Computed values

second transition state for Hf–O bond cleavage by aqueous F⁻ in the HfO2 cluster model Hf(OH)3-OHf(OH)3, 2 further explicit waters, etchant at 1 mol/L, a path on which the metal first binds the new group; at this point: H transfer
functional: ωB97M-V/SMD//B3LYP-D4
Wiberg bond index of the Hf–O bond to the leaving group: 0.40
IAO charge on the central Hf atom: 1.74 e
IAO charge on the leaving O: -0.87 e